formula, case, functional, remark, ⁶⁷Zn NQCC (C_Q) [MHz]
low-density non-crystalline InGaZnO4 (mass density 5.24 g/cm³), "Zn atom (bonded to 4 O at 1.93 to 2.08 Å), no defects, quench #5", HSE06 on r2SCAN geometries, such values missed their lab check; a learned potential made the glass, 20.9